Na2FeU2(C2O4)6·4H2O (P-1) by HSE06 => highest Fe on-site moment magnitude within atom-centered spheres 3.54 μB, highest U on-site moment magnitude within atom-centered spheres 1.74 μB
Nb2IrPd (P4/mmm) by r²SCAN => total DOS at the Fermi energy calculated with SOC 0.79 per eV per atom
Tl2BeI4 (P21) by r2SCAN+rVV10 => occupation n_6s per Tl atom 2.0, DOS-weighted average of E − E_VBM over occupied Tl 6s states -3.97 eV, occupation n_6p per Tl atom 0.9, occupation n_5p per I atom 5.2, DOS-weighted average of E − E_VBM over occupied I 5p states -1.53 eV
CaLa2Ag2 (P4/mbm) by r²SCAN (remark: elastically unstable) => theoretical density 5.85 g/cm^3
EuCuScSeS2 (Cmcm) by r²SCAN => ΔHf -1.77 eV per atom
TiVMn (Imma) by r²SCAN => ρλ along the worst axis 33.4 ×10⁻¹⁶ Ω m², transport spin polarization Pt -4 %
CsRb3Cd2Ge2 (Pm) by r²SCAN => me* along b 0.38 m_0, effective mass mn* for electrons 7° away from [10−1] 0.46 m_0, effective mass mn* for electrons 8° away from [101] 0.86 m_0
MnIrPt6 (C2/m) by r²SCAN => PDOS(EF) of manganese 3d orbitals per eV per atom of Mn 0.29, PDOS(EF) of iridium 5d orbitals per eV per atom of Ir 1.46, PDOS(EF) of platinum 5d orbitals per eV per atom of Pt 1.02
C3H10CaCl2N2O4 (P-1) by r2SCAN+rVV10 => occupation n_1s per H atom 0.5, DOS-weighted average of E − E_VBM over occupied H 1s states -6.05 eV, occupation n_3p per Cl atom 5.7, DOS-weighted average of E − E_VBM over occupied Cl 3p states -0.63 eV
CuGeTeO6 (C2/c) by r²SCAN => elastic constant C44 40.1 GPa, elastic constant C55 19.1 GPa, elastic constant C66 68.9 GPa, elastic constant C15 -17.7 GPa, elastic constant C25 15.9 GPa, elastic constant C35 5.1 GPa
CsRbSiSe2S (C2/m) by r2SCAN+rVV10 shifted to the HSE06 gap => refractive index extrapolated to infinite wavelength 1.97, high-frequency dielectric constant ε∞ 3.87, refractive index n (λ = 589 nm) 2.03, zero-frequency electronic birefringence Δn(0) 0.139, optical anisotropy Δn (589 nm) 0.172, Vd 20
BaAg8Al4 (I4/mmm) by r²SCAN => ΔHf -0.14 eV per atom
SrF3 (Cmcm) by r²SCAN => elastic constant C44 20.5 GPa, elastic constant C55 20.2 GPa, elastic constant C66 27.8 GPa
MgAg6Ga (P-1) by r²SCAN => shortest Ag–Ga distance 2.73 Å, shortest Mg–Ag distance 2.80 Å
Zr6Co2Ir (Immm) by r²SCAN => free-carrier plasma frequency 2.11 eV, RMS Fermi velocity 1.94 ×10⁵ m/s, resistivity–mean free path product (ρλ) 23.3 ×10⁻¹⁶ Ω m², smallest intraband plasma frequency 1.77 eV, Drude plasma energy (maximum over directions) 2.45 eV, resistivity–mean free path product along the best axis 17.3 ×10⁻¹⁶ Ω m²
Na4Sc3CrSe8 (R-3m) by r²SCAN => ΔHf -1.64 eV per atom
Rb3Ce2TbS6 (C2/m) by r2SCAN+rVV10 shifted to the HSE06 gap (remark: 4f levels left out) => photon energy hν at the 1 per micron onset of direct absorption 3.01 eV, calculated onset energy in excess of the band gap Eg 0.08 eV, photon energy hν at the 10 per micron onset of direct absorption 5.40 eV, α at 589 nm (direct transitions only) 0.00 per μm, ideal solar conversion efficiency of a 0.5 micron thick PV cell without phonon-assisted absorption 3.8 %
Rb2LaNpS4 (P2/m) by r2SCAN+rVV10 => size of the spin moment per neptunium atom with spin-orbit interaction included 3.52 μB
Ca4GaSn (C2/c) by r²SCAN => free-carrier plasma frequency 2.23 eV, RMS Fermi velocity 3.87 ×10⁵ m/s, resistivity–mean free path product (ρλ) 51.6 ×10⁻¹⁶ Ω m², smallest intraband plasma frequency 0.97 eV, Drude plasma energy (maximum over directions) 3.51 eV, resistivity–mean free path product along the best axis 28.0 ×10⁻¹⁶ Ω m²
α-CoC2O4·2H2O by r2SCAN+U+rVV10 shifted to the HSE06 gap => refractive index extrapolated to infinite wavelength 1.64, high-frequency dielectric constant ε∞ 2.70, refractive index n (λ = 589 nm) 1.67, zero-frequency electronic birefringence Δn(0) 0.284, optical anisotropy Δn (589 nm) 0.307, Vd 42
Rb5ErMo4O16 (P2/c) by r²SCAN (remark: 4f levels left out) => calculated energy band gap 4.50 eV
CuGePS (R3m) by r²SCAN => elastic shear modulus 46.8 GPa, E 119 GPa, lateral contraction ratio ν 0.27, theoretical density 4.42 g/cm^3, bulk modulus 86.4 GPa, universal elastic anisotropy index 0.56
Mg3Ir2Si (Fd-3m) by r²SCAN => occupation n_5d per Ir atom 8.4, band center ε_5d − EF of occupied Ir states -3.04 eV, occupation n_3p per Si atom 3.1, band center ε_3p − EF of occupied Si states -4.98 eV
W5RuIr4 (P4/mmm) by r²SCAN => PDOS(EF) of tungsten 5d orbitals per eV per atom of W 0.53, PDOS(EF) of ruthenium 4d orbitals per eV per atom of Ru 0.77, PDOS(EF) of iridium 5d orbitals per eV per atom of Ir 0.29
Li7CoN4 (P42/nmc) by r²SCAN => occupation n_3d per Co atom 7.1, DOS-weighted average of E − E_VBM over occupied Co 3d states -3.92 eV, occupation n_2p per N atom 4.6, DOS-weighted average of E − E_VBM over occupied N 2p states -3.27 eV
CmZnAl3 (I4mm) by r²SCAN => free-carrier plasma frequency 3.41 eV, RMS Fermi velocity 4.87 ×10⁵ m/s, resistivity–mean free path product (ρλ) 22.4 ×10⁻¹⁶ Ω m², smallest intraband plasma frequency 3.40 eV, Drude plasma energy (maximum over directions) 3.43 eV, resistivity–mean free path product along the best axis 22.3 ×10⁻¹⁶ Ω m²
Ca2LuSbO6 (R-3) by r²SCAN => pressure derivative of the band gap 49.8 meV/GPa, calculated dE_g/d ln V -7.33 eV, calculated derivative of the smallest direct gap with respect to ln V -6.07 eV, bulk modulus 147 GPa
BaPt2InSn (P21/m) by r²SCAN (remark: metallic, and in good metals electrons carry most of the heat) => B/G ratio 4.82, longitudinal sound velocity 3.25 km/s, S-wave velocity VS 1.31 km/s, Debye sound velocity vD 1.48 km/s, Debye temperature (ΘD) 152 K, minimum lattice thermal conductivity 0.39 W/m·K
Gd2O2BrCl (P4mm) by r2SCAN+rVV10 => electron effective mass in the ab plane 2.3 m_0, electron effective mass along the c axis 18 m_0
orthorhombic ZnTa2O6 by r2SCAN with spin–orbit coupling => energy separation of the spin-split valence bands 0.00 meV, VB spin-splitting coefficient α 0.00 eV Å, conduction-band spin splitting Δc 0.00 meV, spin-splitting parameter α of the conduction band 0.00 eV Å
HfTaIr (Pmmn) by r²SCAN => average Bader volume per Hf atom 13.7 Å³, average Bader volume per Ta atom 16.1 Å³, average Bader volume per Ir atom 24.6 Å³
Ba3FeUSe6 (R-3c) by r2SCAN+rVV10 => bulk modulus K 50 GPa